Simulation summary

Q: What does HSE06 on r2SCAN geometries give for a Zn atom (neighbours O at 1.98, 2.00, 2.03, 2.10 and 2.40 Å; nearest metal Ga at 2.88 Å; 4.21 Å from the defect) at an O vacancy holding two H (charge +1; as two H on metals; the missing O was bonded to 2 In, 1 Ga and 1 Zn; nearest metals In at 2.1 Å, Zn at 2.2 Å, Ga at 2.3 Å, In at 2.7 Å and Zn at 3.1 Å) in InGaZnO₄ in the amorphous state (remark: a learned potential made the glass; the structure isn't a minimum in HSE06; the isotropic part lacks core polarization; this form is never the stable one in HSE06)?
A: The A_iso(⁶⁷Zn) is 9.8 MHz, the principal ⁶⁷Zn hyperfine coupling constant of smallest magnitude is 8.1 MHz, the ⁶⁷Zn HFC tensor principal value of intermediate magnitude is 8.7 MHz and the ⁶⁷Zn hyperfine coupling A_zz (largest-magnitude principal value) is 12.7 MHz.